[PBE+D3(BJ)] hexagonal H2CdO2, 2D sheet, 4 layers (remark: doubtful): hole effective mass (harmonic mean over directions) = 1.078 m0